(101) facet of SiO2 (α-cristobalite) terminated by NH2 at an areal density of 4.9 nm⁻², band of the N-H stretch of weakly hydrogen-bonded NH2 bonded to Hf and Si (one mode per cell) at the reacting site after the step N-H* + HfCl4 → N-HfCl3* + HCl, 1.6 nm² cell / rev-vdW-DF2 (remark: not checked against measurements; one of several forms of this termination; the product may have lower forms) / infrared intensity per cell for polarization perpendicular to the surface: 0.1 km/mol
a-InGaZnO4 (6.9 OH/nm²), band of the bend of OH bonded to Ga and Si (the higher in wavenumber of 2 such; one mode per cell) at the reacting site after the step O-SiH2(NHtBu)* + H2O → O-SiH2(OH)* + tBuNH2 (earlier: SiH2(NHtBu)2 binds at O-H and loses NHtBu as tBuNH2), 1.2 nm² cell / DFT-PBEsol (remark: not checked against measurements; one small patch, and a learned potential made the glass; the product may have lower forms; rough, from few k-points) / total in-plane IR intensity per cell (both components added): 350 km/mol
H-passivated Si(100)-2×1 surface made up of H–Si–Si–H dimers, band of the rock of CH3 bonded to O (mixed with the O-C stretch of CH3 bonded to O; 7 modes per cell) at the reacting site after the step Si-H* + Hf(OMe)4 → Si-Hf(OMe)3* + MeOH, 1.2 nm² cell / DFT-PBEsol (remark: not checked against measurements; the product may have lower forms; rough, from few k-points) / total in-plane IR intensity per cell (both components added): 660 km/mol
Si0.5Ge0.5(100), dimers OH-terminated on Si and H-terminated on Ge, alternating sides along the row, band of the Si-O stretch of OH bonded to Si (mixed with the bend of OH bonded to Si; motion of the slab's own bonds; one mode per cell) at the reacting site after the step O-H* + Hf(NMe2)4 → O-Hf(NMe2)3* + HNMe2, 1.2 nm² cell / DFT-PBEsol (remark: not checked against measurements; one random arrangement of the alloy; the product may have lower forms) / infrared intensity per cell for polarization perpendicular to the surface: 35 km/mol
pristine Ru(0001) slab, band of the in-plane vibration of H bonded to three Ru (the higher in wavenumber of 2 such; one mode per cell) at the reacting site after the step SiHMe3 → SiMe3* + H*, 1.0 nm² cell / rev-vdW-DF2 (remark: not checked against measurements; the product may have lower forms) / infrared intensity per cell for polarization perpendicular to the surface: 9.4 km/mol
β-Si3N4(0001) surface terminated with 6.0 NH2 and 6.0 NH per nm², band of the bend of NH bonded to two Si (the highest in wavenumber of 3 such; one mode per cell) at the reacting site after the step N-H* + B2H6 → N-B2H5* + H2, 1.5 nm² cell / r2SCAN+rVV10 (remark: not checked against measurements; the product may have lower forms) / infrared intensity per cell for polarization perpendicular to the surface: 12 km/mol
pristine Mo(110) slab, band of the C-C stretch of CH bonded to two C and Mo (mixed with the bend of CH bonded to two C and Mo; bend of CH bonded to two C and two Mo; the 3rd highest in wavenumber of 3 such; one mode per cell) at the reacting site after the step aniline → NHPh* + H* (aniline dissociates at a bond to H), 1.1 nm² cell / r2SCAN+rVV10 (remark: not checked against measurements; the product may have lower forms) / infrared intensity per cell for polarization perpendicular to the surface: 0.0 km/mol
OH/H-terminated AlN(10-10) (one OH on each surface Al, one H on each surface N), band of the O-H stretch of OH bonded to Al (one mode per cell) at the reacting site after the step O-H* + MoO2Cl2 → O-MoO2Cl* + HCl, 0.9 nm² cell / DFT-PBEsol (remark: not checked against measurements; the product may have lower forms; rough, from few k-points) / total in-plane IR intensity per cell (both components added): 58 km/mol
hydroxylated α-Al2O3(0001) surface with 15.3 bridging OH groups per nm², band of the O-H stretch of hydrogen-bonded OH bonded to two Al (the higher in wavenumber of 2 such; one mode per cell) at the reacting site before the step O-H* + O-Hf(OH)3* → (O)2Hf(OH)2* + H2O (earlier: HfCl4 binds at O-H and loses Cl as HCl, then H2O replaces the grafted group's Cl with OH, releasing HCl (three times)), 1.4 nm² cell / r2SCAN+rVV10 (remark: not checked against measurements) / infrared intensity per cell for polarization perpendicular to the surface: 99 km/mol
hydroxyl-terminated monoclinic HfO2(-111) with 2.3 terminal and 2.3 bridged OH per nm², band of the Mo-O stretch of O bonded to three Hf and Mo (mixed with the Mo-O stretch of OH bonded to Hf and Mo; Hf-O stretch of O bonded to three Hf and Mo; one mode per cell) at the reacting site after the step O-MoF5* + H2O → O-MoF4(OH)* + HF (earlier: MoF6 binds at O-H and loses F as HF), 1.3 nm² cell / DFT-PBEsol (remark: not checked against measurements; other bonds also changed, which the equation doesn't show; the product may have lower forms; rough, from few k-points) / total in-plane IR intensity per cell (both components added): 39 km/mol
otherwise clean Si0.25Ge0.75(001)-2×1, band of the Si-H stretch of SiH bonded to two Ge and Si (one mode per cell) at the reacting site before the step H* + H* → H2(g) (at neighbouring atoms of two dimers in one row (Si-H and Si-H)), 2.5 nm² cell / r2SCAN+rVV10 (remark: not checked against measurements) / infrared intensity per cell for polarization perpendicular to the surface: 16 km/mol